Computed values

crystal & case & functional & remark & result \\
\hline
thermal ALD recipe for Mo on Mo(110) (Mo(acac)3 dose, purge, H$_{2}$O dose, purge) & doses: 10 Pa for 2 s then 100 Pa for 10 s, with 5 s purges, acac: acetylacetonate & a mean-field microkinetic model on RPBE//rev-vdW-DF2 (worse than guessing on published processes) & this model missed its lab check; the precursor already loosens a ligand as it lands; the model has no sink for the precursor's carbon, so any that stays limits growth; saturation is unsure, as dense layers rebuild the surface; no growth of Mo, with solid Mo4O11 favoured; that may be false, as this functional puts deposition too far uphill & net Mo atom uptake per ALD cycle at 200 °C 0.00 atoms/nm² \\
thermal (non-plasma) ALD of MoSi$_{2}$ on Si-terminated h-MoSi$_{2}$(10$\bar{1}$1) using MoBr$_{4}$, SiH$_{4}$ and H$_{2}$ in sequence & doses: 10 Pa for 2 s then 100 Pa for 10 s then 100 Pa for 10 s, with 5 s purges & a mean-field microkinetic model on RPBE//rev-vdW-DF2 (worse than guessing on published processes) & this model missed its lab check; growth from the precursor alone may be false; some by-products' volatility is assumed; saturation is unsure, as dense layers rebuild the surface; self-limited growth, off the film's composition & net Mo atom uptake per ALD cycle at 200 °C 0.71 atoms/nm²; net Si atom uptake per ALD cycle at 200 °C 0.26 atoms/nm² \\
thermal ALD of Mo2N on Mo/N-terminated β-Mo2N(001) from MoF6, then NH3 & doses: 10 Pa for 2 s then 100 Pa for 10 s, with 5 s purges & a mean-field microkinetic model on r2SCAN+rVV10//rev-vdW-DF2 (worse than guessing on published processes) & this model missed its lab check; the model lacks some of a nitride's states, so a lack of growth may be false; saturation is unsure, as dense layers rebuild the surface; no growth of Mo2N; that may be false, as this functional puts deposition too far uphill & net Mo atom uptake per ALD cycle at 100 °C 0.00 atoms/nm²; net N atom uptake per ALD cycle at 100 °C 0.00 atoms/nm² \\
thermal ALD of Mo5Si3 on Si-terminated Mo5Si3(110) from Mo(C6H6)2, then Si3H8 & doses: 10 Pa for 2 s then 100 Pa for 10 s, with 5 s purges & a mean-field microkinetic model on RPBE//rev-vdW-DF2 (worse than guessing on published processes) & this model missed its lab check; the model has no sink for the precursor's carbon, so any that stays limits growth; no growth of Mo5Si3; that may be false, as this functional puts deposition too far uphill & net Mo atom uptake per ALD cycle at 400 °C 0.00 atoms/nm²; net Si atom uptake per ALD cycle at 400 °C 0.00 atoms/nm² \\